DFT results

When hexagonal MgRh2 (No. 194) is calculated with HSE06 hybrid DFT, the computed band-gap energy is 0.0 eV.

When orthorhombic Ba2PtSi (No. 38) is calculated with HSE06 hybrid DFT, the computed band-gap energy is 0.0 eV.

We ran r2SCAN meta-GGA on BaPt2Al3 (Cmcm) and found that its computed band-gap energy is 0.0 eV.

When orthorhombic K3Np2O5F2 (No. 63) is calculated with r2SCAN+U, the computed band-gap energy is 1.8 eV.

When monoclinic vanadium pentoxide (V2O5) (No. 12) is calculated with HSE06 hybrid DFT, the computed band-gap energy is 3.1 eV. When V2O5 (Pmmn) is measured, the band gap is 2.3 eV.

We ran HSE06 hybrid DFT on trigonal Li2PrIrH8 (No. 164) (remark: 4f levels left out) and found that its computed band-gap energy is 2.6 eV.

We ran HSE06 hybrid DFT on Sn(SO4)2 (P21/c) and found that its computed band-gap energy is 4.9 eV.

We ran HSE06 hybrid DFT on triclinic C22H12N4 (No. 2) and found that its computed band-gap energy is 1.1 eV.

When monoclinic Ac2CoRhO6 (No. 14) is calculated with HSE06 hybrid DFT, the computed band-gap energy is 1.1 eV.

We ran HSE06 hybrid DFT on Li7FeO5F (P1) and found that its computed band-gap energy is 2.2 eV.

We ran r2SCAN+rVV10 on tetragonal Ba2CaPd3Sb4 (No. 115) and found that its computed band-gap energy is 0.0 eV.

When monoclinic Rb2CrO3 (No. 15) is calculated with HSE06 hybrid DFT, the computed band-gap energy is 3.4 eV.

When Ba6Co6O16F (Cm) is calculated with HSE06 hybrid DFT, the computed band-gap energy is 1.9 eV.

When orthorhombic Sc6IrAg5 (No. 71) is calculated with r2SCAN meta-GGA, the computed band-gap energy is 0.0 eV.

When orthorhombic Ba2CuAsP (No. 59) is calculated with HSE06 hybrid DFT, the computed band-gap energy is 0.0 eV.

We ran r2SCAN meta-GGA on cubic Sc3MgO (No. 221) and found that its computed band-gap energy is 0.0 eV.